[HISS] m-HfO2, C_{O}-V_{O} pair, at O sites with 3 Hf neighbors (average 2.08 Å) and 3 Hf neighbors (average 2.08 Å), spin moment 1 μB in the +3 charge state and 0 μB in the +2 charge state, with the +2 charge state in a metastable structure (remark: it has rearranged away from the named sites; one charge is never the lowest (negative U)): configuration coordinate displacement ΔQ for the +3/+2 transition = 3.74 amu^½ Å, largest atomic displacement between the +3 and +2 charge states = 0.21 angstrom
[r2SCAN+rVV10] Ta(NMe2)5 adsorbed on fluorinated anatase TiO2(101), with 5.2 terminal F and 5.2 bridging F per nm², molecular adsorption, coverage 0.86 nm⁻² (remark: the gap nearly closes, so it's sensitive to the cell and method): total Bader charge summed over the adsorbate atoms, net of nuclear charge = 0.99 e, vacuum level shift upon adsorption = -2.81 eV, absolute Hirshfeld spin moment of the adsorbate = 0.97 μ_B
[DFT-PBEsol] hydroxylated α-Al2O3(0001) (15.3 bridging OH/nm²), band of the bend of OH bonded to two Al (mixed with the rock of CH3 bonded to Si; the lower in wavenumber of 2 such; 2 modes per cell) at the reacting site before the step O-H* + O-SiMe2(NMe2)* → (O)2SiMe2* + HNMe2 (earlier: SiMe2(NMe2)2 binds at O-H and loses NMe2 as HNMe2), 1.4 nm² supercell (remark: not checked against measurements; rough, from few k-points): infrared intensity per cell, sum of the two in-plane polarizations = 70 km/mol
[DD-PBE0 on HSE06 geometries] monoclinic ZrO2, point defect Nb_{Zr}, charge -1, spin 1, about C1 symmetry, nucleus: O with 3 Zr at 2.13 to 2.24 Å and 1 Nb at 2.21 Å, 2.21 Å from the atom with the most spin: isotropic ¹⁷O hyperfine constant A_iso = 0.58 MHz, electron–nuclear dipolar coupling constant T for ¹⁷O (A∥ = A_iso + 2T) = -2.27 MHz, ¹⁷O NQCC = -0.93 MHz, net unpaired spin inside the atomic Voronoi polyhedron = 0.059 electrons
[r2SCAN+rVV10] antiparallel bilayer of GaSe-type AlS on HfS2 with its upper layer shifted 7/12 of the cell's long diagonal from AbC CbbC stacking, notation read upward, anions as capital letters, coherently strained to a shared lattice, AbC-AccA at 1/3 (remark: not checked against measurements): energy relative to AbC AccA stacking = 14.90 meV per unit cell, d_int (distance between the layers' facing atomic planes) = 3.234 angstrom, electrostatic potential step Δφ across the slab (vacuum above minus below) = 30.6 mV
[hybrid DFT (HSE06)] a Si vacancy with added 3 H near the interface of Si4O5N2 on Si(001), 3.4 Å into the Si from interface 1 (remark: one site in one model; a nearby site is lower; a lower state of another sort isn't counted; not checked against measurements): binding energy (positive if bound) relative to 3 separate atoms of interstitial H 5.5 Å into the Si (Fermi level at the VBM of Si) = 4.84 eV, binding energy (positive if bound) relative to 3 separate atoms of interstitial H 5.5 Å into the Si (Fermi level at the CBM of Si) = 6.24 eV
[LAK on r2SCAN geometries] BP (F-43m) with C on 6.25% of the P sites (2.7×10²¹ cm⁻³), periodic array of neutral dopants, at the undoped r2SCAN lattice, no spin-orbit coupling (remark: not checked against measurements): E_VBM − EF = 0.552 eV, EC − EF = 2.329 eV
[DFT-PBEsol] SiO2(101) (α-cristobalite, 4.9 single silanols/nm²), band of the Si-O stretch of OH bonded to Si (mixed with the motion of the slab's own bonds; the lower in wavenumber of 2 such; one mode per cell) at the reacting site before the step Al-O-H* + Hf(NMe2)4 → Al-O-Hf(NMe2)3* + HNMe2 (earlier: AlMe3 monomer binds at O-H and loses Me as CH4, then H2O replaces the grafted group's Me with OH, releasing CH4 (twice)), 1.6 nm² supercell (remark: not checked against measurements): IR intensity per cell from the dynamic dipole normal to the surface = 11 km/mol
[HSE06-D3(BJ)//r2SCAN+rVV10 with a ωB97M-V cluster correction] β-Si3N4(10-10) with 4.5 NH2 and 4.5 NH per nm², etch step (*N)Si(OH)3 + H2O(g) + H2O(g) → *NH + H2O(g) + Si(OH)4(g) (H2O breaking the last Si-N back bond, with a second H2O as the proton's relay; once the site has reacted with 2 H2O; the site also has a dative bond to *NH2), 1.32 nm² cell (remark: r2SCAN+rVV10 missed its lab check on barriers; a barrierless path may exist; a higher saddle may lie on the way; a lower path may exist): barrier height ΔE‡ above the adsorbed pre-reaction complex = 1.39 eV, transition state energy ETS referenced to the free reactants = 0.09 eV, reverse activation barrier measured from an intermediate state = 2.03 eV, effective activation energy Ea,eff (largest rise from any state to any subsequent state, desorption included) = 1.80 eV
[r2SCAN+rVV10] rock salt Al0.75Sc0.25N with Hf on 2.08% of the cation sites and C on 2.08% of the anion sites, stress-free, one quasi-random Al35Sc12HfCN47 cell (remark: the same calculation in HSE06 missed its lab check): calculated bandgap energy (counting any defect levels) = 1.8 eV
[DFT-PBEsol] polar orthorhombic (Pca21) HfO2 with Sc on 12.5% of the cation sites and compensating vacancies on 3.12% of the O sites, (001) film, -2% biaxial strain, Hf28Sc4O62 SQS cell, homogeneous polarization switching with polar and spacer layers interchanged (remark: the same calculation in r2SCAN+rVV10 missed its lab check; real films switch at far lower fields): intrinsic coercive field for forward switching, from the steepest slope of the energy path = 11.4 MV/cm, ideal coercive field from the steepest point of the switching energy profile, backward = 10.6 MV/cm
[unimolecular rate theory on ωB97M(2)//PBE0-D3(BJ)] gaseous CH2CNCCH, 10 Pa partial pressure, N2 buffer gas at 100 Pa (remark: the same calculation in ωB97M-V missed its lab check on main-group rates; faster routes may be missing): log10 of the upper-bound overall first-order rate of one-step unimolecular decomposition in s⁻¹ at 100 °C = -31.7, log10 of the upper-bound overall first-order rate of one-step unimolecular decomposition in s⁻¹ at 200 °C = -21.2, log10 of the upper-bound overall first-order rate of one-step unimolecular decomposition in s⁻¹ at 300 °C = -14.4, log10 of the upper-bound overall first-order rate of one-step unimolecular decomposition in s⁻¹ at 400 °C = -9.8, temperature where the upper bound to the summed rate of one-step unimolecular decomposition pathways equals 0.01 s⁻¹ = 710 °C
[r2SCAN+rVV10] P_Si at the coincidence-site interface between C54 TiSi2(001) and bilayer graphene, substituting for Si 1.9 Å from the interface plane, one solute atom per 0.59 nm², matched at 1:4 surface cells, rotated by 0.1°, graphene strained by -2.8% and -3.4%, with a the shortest axis and c the longest (remark: not checked against measurements; an idealized interface, with no sites tried inside the graphene): segregation energy E_seg (zero: solute substituting in bulk TiSi2, negative: bound) = -0.24 eV
[DFT (r2SCAN)] In-Ga-Zn oxide (amorphous, 1:4:1 metal atomic ratio), O atom (bonded to 3 Ga; 2.62 Å from the defect) at an O vacancy (charge +2; the missing O was bonded to 2 Ga and 1 Zn; nearest metals Ga at 2.2 Å, Zn at 2.5 Å, Ga at 2.9 Å, Ga at 3.0 Å and Ga at 3.2 Å) (remark: not checked against measurements; a learned potential made the glass; includes a lasting rearrangement of the glass; without the cell's charged background, about 0.2 eV higher per unit of positive charge; with the core hole its sign may differ): initial-state contribution to the O 1s binding energy shift from the average over O atoms in the defect-free film = 1.03 eV, initial-state contribution to the O 1s binding energy shift, referenced to the same atom with no defect present = 0.21 eV
[DD-PBE0 on HSE06 geometries] AlN, point defect K_{Al}, charge -1, spin 1/2, about Cs symmetry, nucleus: Al with 4 N at 1.88 to 1.91 Å, 3.19 Å from the atom with the most spin (remark: the isotropic part lacks core polarization): a_iso(²⁷Al) = 1.33 MHz, ²⁷Al dipolar hyperfine coupling b (A∥ = a_iso + 2b) = 0.72 MHz
[r2SCAN on r2SCAN+rVV10 geometries] Si(100)-(2×1):H,OH with one of each on every dimer and all OH along the same edge of the row, C atom (in a molecule with no bond to the surface; bonded to H and 2 C; one of 5 alike) of intact adsorbed benzaldehyde, coverage 0.85 × 10¹⁴ cm⁻² (remark: the surface is metastable, as it has a lower form; at best metastable, as a reacted form is lower; less sure, as electrons probably drifted into a level that the hole pulls down): C Bader charge (core-hole state, incl. hole charge) = -1.20 e, extra electrons in the adsorbate's Bader volumes with the core hole relative to the ground state (overestimate of charge transfer) = 0.07
[RPBE//rev-vdW-DF2] the reaction Si2H6* → SiH3SiH2* + H* on Si-terminated NbSi2(10-12) precovered with 7.8 CH3 per nm², 1.53 nm² cell (remark: not checked against measurements; the surface itself rearranges; an adsorbed state may be short-lived; it may split as it lands; the layer rearranges into a higher form than its reference, and a lower one may exist; may include a further rebuilding of the surface): ΔEr (each adsorbed species calculated separately) = -0.03 eV
[harmonic transition-state theory on RPBE//rev-vdW-DF2] the reaction MoF6* → MoF5* + F* on Si-terminated tetragonal MoSi2(112) precovered with 3.2 N(CH3)2 per nm², 1.24 nm² cell (remark: the saddle is mainly another motion than the bond's breaking; may be too fast, as any rise to the separated fragments isn't counted): decadic logarithm of the forward rate coefficient in s⁻¹ at 200 °C = 3.3, decadic logarithm of the forward rate coefficient in s⁻¹ at 300 °C = 4.8, decadic logarithm of the forward rate coefficient in s⁻¹ at 400 °C = 5.9
[PBEsol on rescaled r2SCAN geometries] Pt2Si [I4/mmm], free-standing 1.29 nm thick (001) film, 9 atomic layers, both faces Si-terminated, 300 K, current along [010] (remark: not checked against measurements): ballistic conductance per unit width at E − EF = -0.2 eV = 8.42 G₀/nm, ballistic conductance per unit width at E − EF = -0.1 eV = 8.23 G₀/nm, ballistic conductance per unit width at E − EF = +0.1 eV = 6.01 G₀/nm, ballistic conductance per unit width at E − EF = +0.2 eV = 6.13 G₀/nm
[RPBE//rev-vdW-DF2] Mo((CH3)3CN)2Cl2(ads) → Mo((CH3)3CN)2Cl(ads) + Cl(ads) on the Mo(110) surface precovered with 14.3 Al atoms per nm², 1.75 nm² surface supercell (remark: an adsorbed state may be short-lived; it may split as it lands; the top lies below the separated reactants or products): ETS − EIS, with the adsorbed reactant as initial state = -0.12 eV
[DFT (r2SCAN)] cubic BAs [F-43m, #216], Be_{B}-H_{i} pair, charge 0, Cs symmetry, local vibrational mode: the 4th highest of 5, a bend or wag of H across its bonds to Be and As, in a phonon gap (remark: its lab check passed, but had no case like this): harmonic wavenumber = 499 1/cm, ω_harm (defect H → D) = 367 1/cm
[PBEsol ΔSCF on r2SCAN+rVV10 geometries] clean Rh(111), surface Rh atom (bonded to 9 Rh, and to C of the adsorbate; level with the adsorbate-free surface's top heavy atom; one of 3 alike) beside the adsorbed product of the step Pt(MeCp)Me3 → Pt(MeCp)Me2* + Me*, coverage 1.01 × 10¹⁴ cm⁻² (remark: its lab check passed, but had no case like this; the product may have lower forms): Rh 3d5/2 binding energy (referenced to the Fermi level, calibrated to one measured line) = 306.93 eV, Rh 3d5/2 CLS relative to the substrate component = -0.29 eV
[DFT (r2SCAN)] TaN [P-6m2, #187], Fe solute, element-rich limits at μi = μi(pure element) or where a vacancy formation energy reaches zero, other compounds neglected (remark: this method missed its lab check): equilibrium activation energy Q for diffusion via Ta vacancies in the Ta-rich limit, measured from its lowest-energy site = 6.34 eV, equilibrium activation energy for diffusion by the Ta vacancy mechanism, relative to its most stable site (N-rich limit) = 3.69 eV
[hybrid DFT (HSE06)] luzonite Ga0.75Al0.25As, point defect Sc_{Al}, alloy with an ordered atomic arrangement: sole stable charge state = 0.00 e